First-principles data

reaction of adsorbed AlH2 with adsorbed CuI to form adsorbed AlH2I and an adsorbed copper atom on Al/Cu-terminated θ-CuAl2(101) by rev-vdW-DF2 (remark: this method puts whole depositions too far uphill) → energy change of the surface reaction, each species adsorbed on its own 0.02 eV
Si(111), with one OH on each top Si atom, ordered monolayer of the silanetriol C12H28O3Si (O-H* + R-Si(OH)3 → O-Si(OH)2R* + H2O, R = dodecyl), 3.13 molecules per square nanometre, with 2 in the computational cell by optB88-vdW on rev-vdW-DF2 geometries (remark: not checked against measurements; the silanes aren't cross-linked) → reaction energy per molecule relative to the uncoated surface and gas-phase molecules (negative = favorable) -2.35 eV
reaction SiCl* → Cl* + Si* on Ni-terminated δ-Ni2Si(100) (axes b < a < c) precovered with 3.8 SiCl per nm², slab cell with a surface area of 1.05 nm² by RPBE//rev-vdW-DF2 → forward barrier Ea,fwd, referenced to the adsorbed reactant 0.73 eV, Ea,rev (from separately adsorbed products) 0.66 eV
molybdenum mononitride (No. 62), Ta diffusion via vacancies, replacing molybdenum, paired with a molybdenum vacancy, with b < c < a by optB86b-vdW on r2SCAN geometries (remark: not checked against measurements; the perfect host can distort, which makes this less sure; a lower path may be missing; activation energies built on it missed their lab check) → migration energy along [100] 3.15 eV, upper bound on the 3D migration barrier 3.22 eV, energy of the highest solute–vacancy exchange transition state above the lowest-energy solute–vacancy pair 2.68 eV
Sr5Zr4O13 member of the Ruddlesden-Popper homologous series, stress-free, space group Cmc2_1, ideal Ruddlesden-Popper cell axes a ≤ b, single domain at 0 K and fixed strain by r2SCAN+rVV10 with PBEsol's Born charges and ε∞ (remark: not checked against measurements) → smallest eigenvalue of the static dielectric tensor 23.2, middle eigenvalue of the static dielectric tensor 29.1, highest principal value of the static permittivity tensor 35.0
PtSSe/ZrS2 heterobilayer (PtSSe on top, ordered Se-Pt-S from the bottom) under interlayer sliding from AbC AcB to AbC BaC stacking, stacking notation starts at the bottom, capitals mark anions, common in-plane lattice imposed on the layers by rev-vdW-DF2 (remark: not checked against measurements; sensitive to the choice of valence shells) → E_bind in the AbC AcB configuration 19.41 meV/Å², Eb for sliding out of AbC AcB stacking 24.30 meV per unit cell, sliding barrier per area out of AbC AcB stacking 2.115 meV/Å², Eb for sliding out of AbC BaC stacking 5.24 meV per unit cell, τ_max for interlayer sliding out of AbC AcB stacking 410 MPa
added W atom in a-W36Si14N50, relaxed from the largest voids, site-averaged by RPBE on r2SCAN geometries (remark: the same calculation in r2SCAN missed its lab check; a learned potential made the glass; other atoms move most in some hops; single hops understate the barrier to diffusion) → minimum single-hop barrier 1.58 eV
α-cristobalite SiO2(101) surface with 4.9 single silanol groups/nm², reaction O-Al(NMe2)2* + NH3 → O-Al(NH2)(NMe2)* + HNMe2 (co-reactant's ligand exchange; following O-H* + Al(NMe2)3 → O-Al(NMe2)2* + HNMe2; the grafted Al is bonded to one O and one OH of the surface), A_cell = 1.63 nm² by HSE06-D3(BJ)//r2SCAN+rVV10 with a ωB97M-V cluster correction (remark: r2SCAN+rVV10 missed its lab check on barriers; a higher saddle may lie on the way; the saddle covers only a later part of the step; the saddle covers only part of the step) → activation barrier for the reverse reaction, starting from the adsorbed products 0.29 eV
SiGe (F-43m) with V on 6.25% of the Si sites (1.5×10²¹ cm⁻³), ordered alloy, periodic array of neutral dopants, at the undoped r2SCAN lattice, no spin-orbit coupling by r2SCAN meta-GGA (remark: not checked against measurements) → magnetic moment per dopant atom 2.45 Bohr magnetons, local magnetic moment of V 2.18 Bohr magnetons, magnetic moment on the ligands of V -0.11 Bohr magnetons
amorphous Al2O3 between TaN(001) electrodes with 4.8 more O per nm², Al atom (bonded to 5 O at 1.93 to 2.13 Å and 1 C at 1.94 Å; bonded to the added C; 4.0 Å into the amorphous Al2O3 from the electrode's outer plane) at C on O's site (2.1 Å into the amorphous Al2O3 from the electrode's outer plane) in a stack by LAK ΔSCF on r2SCAN geometries (remark: atoms' shifts narrowly missed their lab check; one small model of the interface; the stack has a lower, rebuilt form; the frozen core made Al's shifts 12% off in test molecules) → Al 2p chemical shift relative to the same atom in the absence of the defect -1.13 eV
surface reaction N2H4(ads) → 2 NH2(ads) on Rh(211) with 1.7 EtCp per nm² coadsorbed, slab cell with a surface area of 1.78 nm² by harmonic transition-state theory on r2SCAN+rVV10//rev-vdW-DF2 (remark: the same calculation in rev-vdW-DF2 missed its lab check on clean surfaces' barriers; any barrier to entering the layer is left out; the slab's lower magnetic state isn't used) → log10 of the reactive sticking coefficient at 300 °C, neglecting site blocking by the layer 0.0
the gas-phase dissociation Co(CO)2(NO)(PMe3)⁺ → Co(CO)2(NO)⁺ + PMe3 by ωB97M-V//ωB97X-D3(BJ) (remark: not checked against measurements; far from the other functionals; spin-contaminated) → D(0 K) 2.12 eV
amorphous indium gallium oxide with an atomic In:Ga ratio of 2:1, O atom (bonded to 4 In; 3.87 Å from the defect) at interstitial H (charge -1; as a hydroxyl; nearest metals In at 2.8 Å, In at 2.8 Å, In at 3.0 Å, In at 3.0 Å and In at 3.2 Å) by LAK on r2SCAN geometries (remark: such values missed their lab check; a learned potential made the glass; metals trap two of the electrons, and in HSE06 such forms are almost never as stable as charge +1; includes a lasting rearrangement of the glass) → ¹⁷O quadrupole coupling C_Q (eQV_zz/h) 1.50 MHz
surface-bound Mo(CO)6 on silicon-terminated Mo5Si3(110) by RPBE//rev-vdW-DF2 (remark: the same calculation in rev-vdW-DF2 missed its lab check) → energy of adsorption (negative = exothermic) 0.19 eV, formation energy relative to Mo(s), CH4(g), H2O(g) and H2(g) 11.95 eV
bare Pt(111), C atom (in CH3In; bonded to 3 H and In) of reacted InMe3 (split into CH3In (on Pt) and 2 × CH3 (on Pt)), coverage 0.94 per nm² by r2SCAN+rVV10 (remark: other products may be lower) → C-H bond distance 1.09 Å, C-In bond distance 2.14 Å, height relative to the topmost heavy atom of the surface before adsorption 4.3 Å
zinc-blende InP (F-43m), P on In's site next to Se on P's site, charge +1, C3v symmetry by RPBE at r2SCAN's lattice → mean separation of the defect's phosphorus atom from 3 neighbouring phosphorus atoms in a cell of 64 lattice sites sampled at one k-point 2.272 Å
SiH2Cl* on Co/Si-terminated CoSi(100) bearing 0.6 pre-adsorbed 1,4-diisopropyl-1,4-diazabutadiene (iPr-dad) molecules per nm², 1.56 nm² cell, iPr-dad: 1,4-diisopropyl-1,4-diazabutadiene by rev-vdW-DF2 → q_ads (Bader) -0.10 e, change in work function due to adsorption 0.07 eV, highest adsorbate normal-mode frequency (harmonic approximation) 2104 cm⁻¹
bond cleavage in N2H4* to yield NH2NH* and H* on Ru(10-15) with an acetylacetonate adlayer of 1.8 ligands nm⁻², 1.69 nm² cell, acac: acetylacetonate by r2SCAN+rVV10//rev-vdW-DF2 (remark: the same calculation in rev-vdW-DF2 missed its lab check on clean surfaces' barriers; the clean surface's cell may differ in width) → ETS(covered) − ETS(clean), both relative to the gas phase -0.38 eV
an O vacancy with added N near the interface of monoclinic HfO2(001) on amorphous SiO2, 0.8 Å into the monoclinic HfO2 from interface 2 by r2SCAN meta-GGA (remark: one site in one model; one charge is only metastable; the passivant doesn't stay bonded at the defect; includes a wider rearrangement of the stack; the same calculation in HSE06 missed its lab check) → CTL (+5/+4) relative to the m-HfO2 VBM -0.25 eV
rearranged amorphous Si3N4 with NH2 and NH, then modified by adding 6.9 HCl per nm², recoil ejection of SiCl2 from the surface, COM kick to SiCl2 along the outward normal, 2 Si-N bonds to slab, group's Si at depth 4.09 Å from topmost atom, A_cell = 1.16 nm², T = 0 K by PBEsol on r2SCAN geometries (remark: not checked against measurements; a learned potential made the glass) → unrelaxed removal energy of neutral SiCl2 (all atoms fixed) 8.46 eV
Zn/Mo co-substituted wurtzite GaN with cation-site fractions of 25% Zn and 8.33% Mo, zero external stress, single Ga32Zn12Mo4N48 SQS cell, concerted ferroelectric switching via layered hexagonal geometry by r2SCAN meta-GGA (remark: not checked against measurements; an electronic state is unsure; a structure has almost no gap, so the k-mesh may be too coarse; a structure wasn't relaxed in its final electronic state) → activation barrier for ferroelectric switching 335.6 meV per formula unit, relative energy of the reversed state (initial state = 0, dopants not redistributed) 16.0 meV per formula unit
zircon (ZrSiO4), F substitutional on O complexed with a La substitutional on Zr (F_O–La_Zr), charge +1, spin 1/2, about C1 symmetry, nucleus: La with 7 O at 2.25 to 2.46 Å and 1 F at 2.41 Å, part of the defect, 4.87 Å from the atom with the most spin by r2SCAN on HSE06 geometries (remark: the defect's images may have set the spin's place; the isotropic part lacks core polarization) → isotropic part of the ¹³⁹La hyperfine tensor 14.9 MHz, b(¹³⁹La) (A∥ = a_iso + 2b) 11.0 MHz
bare (111)-oriented aluminum surface, ordered monolayer of the thiol C6H5F9S (R-SH → RS* + ½ H2, R = 1H,1H,2H,2H-perfluorohexyl), 2.42 molecules per square nanometre, with 1 in the computational cell by optB88-vdW on rev-vdW-DF2 geometries (remark: this kind of calculation missed its lab check; such changes were mostly too negative; noisy by about 0.05 eV; a thicker slab binds a little more weakly) → work function difference (coated minus uncoated) -0.54 eV
wurtzite gallium nitride, Mn substitutional on Ga complexed with an interstitial F atom (Mn_Ga–F_i), charge +2, spin 1/2, about Cs symmetry, nucleus: Ga with 4 N at 1.93 to 2.04 Å, 3.24 Å from the atom with the most spin, mean of 2 alike by DD-PBE0 on HSE06 geometries (remark: may be spin-contaminated; the isotropic part lacks core polarization) → ⁶⁹Ga isotropic hyperfine coupling 41.3 MHz, anisotropic part (A∥ − a_iso)/2 of the ⁶⁹Ga hyperfine interaction 1.80 MHz